DFT results

When the (101) surface of Co5BSi2 in I4/mcm (9.6 Å film) is calculated with r2SCAN meta-GGA, the mean nearest-neighbour distance is 2.142 angstrom, the vertical distance between the film's topmost and bottommost nuclei is 8.561 angstrom and the shortest nearest-neighbor distance is 1.947 angstrom. When rhombohedral trinickel carbide is calculated with r2SCAN meta-GGA, the D(E) averaged from about 0.4 eV below to about 0.4 eV above EF is 0.581 states/eV per atom. When Al₄Cu₃PdLa₂ in C222, No. 21 is calculated with HSE06 hybrid DFT, the D(E) averaged from about 0.4 eV below to about 0.4 eV above EF is 0.548 states/eV per atom. We ran DFT (PBEsol) on a (100)-oriented surface of CuCeOTe in P4/nmm, No. 129 (6.0 Å thick film) (remark: doubtful) and found that its D(E) averaged from about 0.2 eV below to about 0.2 eV above EF is 1.851 states/eV per atom. When a (11-20) film of LiCeCu2P2 (about 8 Å thick, with La for the outermost Ce) is calculated with DFT (PBEsol), the total magnetic moment per atom is 0.07 Bohr magnetons per atom. When a (100)-oriented surface of Co₅Ti in Cmmm, No. 65 (5.2 Å thick film) is calculated with optB88-vdW (remark: doubtful), the D(E) averaged from about 0.2 eV below to about 0.2 eV above EF is 1.562 states/eV per atom, the spin polarisation in the vicinity of the Fermi level is -65.17 % and the largest single-site spin moment (m_max) is 1.672 μ_B. We ran DFT (PBEsol) on the (001) surface of Ti5NbAl6 in Immm (5.9 Å film) and found that its surface formation energy is 1.85 J/m^2. When Hᵢ⁰ in La₂PTe in R-3m, No. 166 (28-atom cell, chemical potentials of the pure elements) is calculated with r2SCAN+SOC (remark: doubtful: it includes the strain energy of another functional's geometry), the energy of formation is -0.16 eV.